Relaxed structures from a DFT study of SiH3SiH2SiH2 adsorbed on Si-terminated tetragonal WSi2(112) precovered with 12.9 O per nm²

They can include metastable forms and reference structures, such as a clean host or a free molecule. Learned potentials proposed many of the starting structures, and made any amorphous part.

A slab (H7O16Si63W24), relaxed in rev-vdW-DF2 with the first 48 atoms held:
110
Lattice="12.8777 0 0 -3.2607 9.6582 0 0 0 27.5" pbc="T T F"
Si 3.079 3.092 6
Si 9.518 3.092 6
Si -0.154 6.311 6
Si 6.285 6.311 6
Si 3.051 9.531 6
Si 9.49 9.531 6
Si 5.51 2.3 6.67
Si 11.949 2.3 6.67
Si 2.276 5.519 6.67
Si 8.715 5.519 6.67
Si -0.957 8.739 6.67
Si 5.482 8.739 6.67
W 1.479 1.485 7.322
W 7.918 1.485 7.322
W 4.685 4.705 7.322
W 11.124 4.705 7.322
W 1.451 7.924 7.322
W 7.89 7.924 7.322
Si 3.887 0.671 7.973
Si 10.326 0.671 7.973
Si 0.654 3.89 7.973
Si 7.093 3.89 7.973
Si 3.86 7.109 7.973
Si 10.299 7.109 7.973
Si 3.085 3.098 8.643
Si 9.524 3.098 8.643
Si -0.148 6.317 8.643
Si 6.29 6.317 8.643
Si 3.057 9.537 8.643
Si 9.496 9.537 8.643
W 5.493 2.283 9.294
W 11.932 2.283 9.294
W 2.26 5.503 9.294
W 8.699 5.503 9.294
W -0.973 8.722 9.294
W 5.465 8.722 9.294
Si 1.462 1.468 9.946
Si 7.901 1.468 9.946
Si 4.668 4.688 9.946
Si 11.107 4.688 9.946
Si 1.435 7.907 9.946
Si 7.874 7.907 9.946
Si 3.893 0.676 10.616
Si 10.332 0.676 10.616
Si 0.66 3.896 10.616
Si 7.099 3.896 10.616
Si 3.866 7.115 10.616
Si 10.304 7.115 10.616
W 9.524 3.086 11.181
W -0.158 6.327 11.186
W 6.277 6.324 11.224
W 3.062 9.53 11.182
W 9.499 9.535 11.211
W 3.106 3.122 11.254
Si 5.535 2.295 12.016
Si 8.704 5.568 12.019
Si 11.849 2.218 12.084
Si 2.148 5.485 12.057
Si -0.973 8.825 12.066
Si 5.375 8.66 12.16
Si 8.065 1.475 12.54
Si 4.908 4.632 12.497
Si 11.185 4.753 12.532
Si 1.579 7.952 12.544
Si 8.036 7.953 12.603
Si 1.655 1.592 12.669
W 7.249 3.844 13.13
W 10.414 7.116 13.135
W 10.306 0.541 13.219
W 4.048 0.676 13.186
W 0.524 3.868 13.187
W 3.789 6.939 13.259
O 6.056 0.628 14.458
O 9.164 3.867 14.454
O -0.505 7.085 14.564
O 12.373 0.57 14.75
Si 6.909 5.656 14.724
Si -0.557 2.283 14.829
O 3.21 5.847 14.771
O 5.886 6.944 14.828
Si 9.504 2.244 14.925
Si 9.68 5.462 14.917
Si -2.766 8.865 14.873
Si 6.686 2.178 14.979
Si 2.043 4.661 15.048
Si 0.095 8.662 14.971
Si 3.013 8.691 14.988
Si 3.92 2.321 15.101
Si -0.37 5.446 15.063
Si 5.997 8.667 15.189
O 8.235 5.924 15.689
O -1.37 9.191 15.735
O 8.102 1.985 15.848
O 10.938 2.463 15.785
O 2.93 3.431 15.77
O 1.547 8.423 15.819
O 5.344 2.547 15.921
O 11.03 5.277 15.876
O 4.435 8.801 15.858
O 0.923 5.325 16.126
H 0.457 2.234 16.434
H 8.957 8.398 16.392
Si 7.552 8.654 17.04
H 7.39 7.453 17.919
Si 0.233 2.089 17.958
Si 11.141 0.89 18.414
H 1.47 1.39 18.413
H 9.963 1.803 18.395
H 0.199 3.493 18.452
H 11.305 0.369 19.811

A slab (H7O16Si63W24), relaxed in rev-vdW-DF2 with the first 48 atoms held:
110
Lattice="12.8777 0 0 -3.2607 9.6582 0 0 0 27.5" pbc="T T F"
Si 3.079 3.092 6
Si 9.518 3.092 6
Si -0.154 6.311 6
Si 6.285 6.311 6
Si 3.051 9.531 6
Si 9.49 9.531 6
Si 5.51 2.3 6.67
Si 11.949 2.3 6.67
Si 2.276 5.519 6.67
Si 8.715 5.519 6.67
Si -0.957 8.739 6.67
Si 5.482 8.739 6.67
W 1.479 1.485 7.322
W 7.918 1.485 7.322
W 4.685 4.705 7.322
W 11.124 4.705 7.322
W 1.451 7.924 7.322
W 7.89 7.924 7.322
Si 3.887 0.671 7.973
Si 10.326 0.671 7.973
Si 0.654 3.89 7.973
Si 7.093 3.89 7.973
Si 3.86 7.109 7.973
Si 10.299 7.109 7.973
Si 3.085 3.098 8.643
Si 9.524 3.098 8.643
Si -0.148 6.317 8.643
Si 6.29 6.317 8.643
Si 3.057 9.537 8.643
Si 9.496 9.537 8.643
W 5.493 2.283 9.294
W 11.932 2.283 9.294
W 2.26 5.503 9.294
W 8.699 5.503 9.294
W -0.973 8.722 9.294
W 5.465 8.722 9.294
Si 1.462 1.468 9.946
Si 7.901 1.468 9.946
Si 4.668 4.688 9.946
Si 11.107 4.688 9.946
Si 1.435 7.907 9.946
Si 7.874 7.907 9.946
Si 3.893 0.676 10.616
Si 10.332 0.676 10.616
Si 0.66 3.896 10.616
Si 7.099 3.896 10.616
Si 3.866 7.115 10.616
Si 10.304 7.115 10.616
W 9.524 3.086 11.181
W -0.158 6.327 11.186
W 6.277 6.324 11.224
W 3.062 9.53 11.182
W 9.499 9.535 11.212
W 3.107 3.122 11.254
Si 5.535 2.295 12.016
Si 8.704 5.569 12.019
Si 11.85 2.218 12.085
Si 2.149 5.485 12.056
Si -0.973 8.825 12.066
Si 5.376 8.66 12.159
Si 8.065 1.475 12.54
Si 4.908 4.632 12.497
Si 11.185 4.753 12.532
Si 1.579 7.952 12.544
Si 8.036 7.953 12.604
Si 1.655 1.592 12.669
W 7.249 3.844 13.13
W 10.414 7.116 13.135
W 10.306 0.541 13.219
W 4.048 0.676 13.186
W 0.524 3.869 13.187
W 3.79 6.939 13.259
O 6.055 0.628 14.458
O 9.164 3.868 14.454
O -0.505 7.086 14.565
Si 6.909 5.655 14.724
O 12.375 0.571 14.751
Si -0.556 2.284 14.83
O 3.211 5.847 14.77
O 5.885 6.943 14.827
Si 9.503 2.244 14.925
Si 9.68 5.462 14.918
Si -2.766 8.865 14.874
Si 6.685 2.178 14.979
Si 2.043 4.661 15.047
Si 0.095 8.663 14.972
Si 3.012 8.691 14.988
Si 3.92 2.321 15.101
Si -0.37 5.446 15.063
Si 5.996 8.666 15.188
O 8.235 5.925 15.69
O -1.37 9.192 15.737
O 8.102 1.985 15.849
O 10.937 2.462 15.784
O 2.93 3.431 15.77
O 1.547 8.424 15.819
O 5.343 2.547 15.922
O 11.03 5.277 15.876
O 4.435 8.8 15.858
O 0.924 5.326 16.125
H 0.453 2.237 16.435
H 8.957 8.396 16.39
Si 7.552 8.651 17.039
H 7.389 7.453 17.922
Si 0.214 2.107 17.959
Si 11.136 0.889 18.414
H 1.459 1.435 18.432
H 9.952 1.794 18.397
H 0.154 3.518 18.434
H 11.306 0.366 19.809

A slab (H7O16Si63W24), relaxed in rev-vdW-DF2 with the first 48 atoms held:
110
Lattice="12.8777 0 0 -3.2607 9.6582 0 0 0 27.5" pbc="T T F"
Si 3.079 3.092 6
Si 9.518 3.092 6
Si -0.154 6.311 6
Si 6.285 6.311 6
Si 3.051 9.531 6
Si 9.49 9.531 6
Si 5.51 2.3 6.67
Si 11.949 2.3 6.67
Si 2.276 5.519 6.67
Si 8.715 5.519 6.67
Si -0.957 8.739 6.67
Si 5.482 8.739 6.67
W 1.479 1.485 7.322
W 7.918 1.485 7.322
W 4.685 4.705 7.322
W 11.124 4.705 7.322
W 1.451 7.924 7.322
W 7.89 7.924 7.322
Si 3.887 0.671 7.973
Si 10.326 0.671 7.973
Si 0.654 3.89 7.973
Si 7.093 3.89 7.973
Si 3.86 7.109 7.973
Si 10.299 7.109 7.973
Si 3.085 3.098 8.643
Si 9.524 3.098 8.643
Si -0.148 6.317 8.643
Si 6.29 6.317 8.643
Si 3.057 9.537 8.643
Si 9.496 9.537 8.643
W 5.493 2.283 9.294
W 11.932 2.283 9.294
W 2.26 5.503 9.294
W 8.699 5.503 9.294
W -0.973 8.722 9.294
W 5.465 8.722 9.294
Si 1.462 1.468 9.946
Si 7.901 1.468 9.946
Si 4.668 4.688 9.946
Si 11.107 4.688 9.946
Si 1.435 7.907 9.946
Si 7.874 7.907 9.946
Si 3.893 0.676 10.616
Si 10.332 0.676 10.616
Si 0.66 3.896 10.616
Si 7.099 3.896 10.616
Si 3.866 7.115 10.616
Si 10.304 7.115 10.616
W 3.108 3.117 11.25
W 9.523 3.084 11.184
W -0.158 6.324 11.188
W 6.271 6.329 11.216
W 3.064 9.53 11.181
W 9.501 9.537 11.216
Si 5.539 2.298 12.015
Si 8.685 5.57 12.035
Si 11.849 2.211 12.073
Si 2.155 5.48 12.065
Si 5.378 8.683 12.126
Si -0.96 8.82 12.05
Si 4.908 4.628 12.498
Si 11.179 4.746 12.53
Si 1.589 7.947 12.543
Si 8.067 1.489 12.558
Si 8.028 7.961 12.604
Si 1.651 1.592 12.663
W 10.418 7.121 13.121
W 10.316 0.554 13.246
W 4.052 0.675 13.176
W 7.232 3.844 13.151
W 0.521 3.869 13.182
W 3.812 6.943 13.239
O 6.038 0.623 14.446
O 9.133 3.871 14.488
O -0.508 7.079 14.547
O 5.857 6.965 14.64
Si -0.728 2.249 14.69
Si -2.681 8.945 14.736
O 3.217 5.849 14.767
O 12.345 0.537 14.854
Si 9.658 5.478 14.905
Si 6.8 5.596 14.892
Si 0.104 8.649 14.949
Si 6.669 2.166 14.989
Si 9.489 2.25 14.982
Si 2.039 4.667 15.042
Si 2.98 8.677 14.954
Si 3.906 2.314 15.101
Si -0.381 5.44 15.066
Si 5.961 8.631 15.191
O 8.239 5.98 15.667
O -1.349 9.216 15.695
O 10.926 2.483 15.829
O 2.932 3.44 15.762
O 1.536 8.405 15.812
O 4.382 8.761 15.837
O 8.076 1.969 15.874
O 5.326 2.521 15.937
O 11.012 5.296 15.86
O 0.92 5.336 16.117
H 5.981 5.291 16.446
Si 6.975 8.254 17.314
H 8.467 8.262 17.411
Si 6.112 6.099 17.814
H 3.009 6.804 17.773
H 6.412 9.212 18.315
H 7.062 5.196 18.533
H 3.469 4.558 18.648
Si 3.909 5.982 18.624
H 3.94 6.525 20.015

A slab (H7O16Si63W24), relaxed in rev-vdW-DF2 with the first 48 atoms held:
110
Lattice="12.8777 0 0 -3.2607 9.6582 0 0 0 27.5" pbc="T T F"
Si 3.079 3.092 6
Si 9.518 3.092 6
Si -0.154 6.311 6
Si 6.285 6.311 6
Si 3.051 9.531 6
Si 9.49 9.531 6
Si 5.51 2.3 6.67
Si 11.949 2.3 6.67
Si 2.276 5.519 6.67
Si 8.715 5.519 6.67
Si -0.957 8.739 6.67
Si 5.482 8.739 6.67
W 1.479 1.485 7.322
W 7.918 1.485 7.322
W 4.685 4.705 7.322
W 11.124 4.705 7.322
W 1.451 7.924 7.322
W 7.89 7.924 7.322
Si 3.887 0.671 7.973
Si 10.326 0.671 7.973
Si 0.654 3.89 7.973
Si 7.093 3.89 7.973
Si 3.86 7.109 7.973
Si 10.299 7.109 7.973
Si 3.085 3.098 8.643
Si 9.524 3.098 8.643
Si -0.148 6.317 8.643
Si 6.29 6.317 8.643
Si 3.057 9.537 8.643
Si 9.496 9.537 8.643
W 5.493 2.283 9.294
W 11.932 2.283 9.294
W 2.26 5.503 9.294
W 8.699 5.503 9.294
W -0.973 8.722 9.294
W 5.465 8.722 9.294
Si 1.462 1.468 9.946
Si 7.901 1.468 9.946
Si 4.668 4.688 9.946
Si 11.107 4.688 9.946
Si 1.435 7.907 9.946
Si 7.874 7.907 9.946
Si 3.893 0.676 10.616
Si 10.332 0.676 10.616
Si 0.66 3.896 10.616
Si 7.099 3.896 10.616
Si 3.866 7.115 10.616
Si 10.304 7.115 10.616
W 9.52 3.084 11.182
W -0.156 6.331 11.184
W 6.282 6.326 11.224
W 3.069 9.524 11.184
W 9.494 9.534 11.206
W 3.104 3.125 11.251
Si 5.535 2.305 12.014
Si 2.141 5.48 12.034
Si 8.712 5.57 12.031
Si 11.853 2.236 12.061
Si 5.384 8.656 12.117
Si -0.986 8.837 12.06
Si 8.062 1.484 12.539
Si 4.906 4.648 12.498
Si 11.182 4.765 12.543
Si 1.568 7.956 12.548
Si 8.052 7.945 12.611
Si 1.657 1.594 12.685
W 7.25 3.855 13.14
W 10.411 7.121 13.141
W 10.319 0.544 13.22
W 4.046 0.685 13.172
W 0.523 3.861 13.188
W 3.783 6.958 13.273
O 6.022 0.638 14.443
O 9.178 3.862 14.465
O -0.513 7.078 14.535
O 12.336 0.575 14.568
O 3.191 5.846 14.746
Si 5.683 8.61 14.736
Si 6.952 5.652 14.779
Si -0.52 2.245 14.89
Si 9.695 5.461 14.934
Si 0.05 8.669 14.947
Si 6.683 2.183 14.981
Si 9.52 2.238 14.95
O 5.93 6.935 14.952
Si 2.925 8.7 14.973
Si 3.915 2.316 15.106
Si 2.033 4.647 15.05
Si -0.365 5.448 15.059
Si -2.906 8.78 15.1
O 8.27 5.91 15.748
O -1.349 9.194 15.711
O 8.099 1.973 15.841
O 10.947 2.444 15.81
O 2.937 3.436 15.774
O 1.494 8.435 15.822
O 4.383 8.81 15.798
O 5.341 2.544 15.924
O 11.047 5.274 15.885
O 0.927 5.331 16.124
H 0.405 2.058 16.421
H 7.405 8.872 17.161
Si 8.906 8.854 17.207
Si 0.068 1.35 17.814
H 9.365 7.867 18.231
H 1.458 1.297 18.369
H -0.968 4.272 18.539
H 10.131 2.582 18.645
Si 11.561 2.88 18.937
H 11.814 2.694 20.398
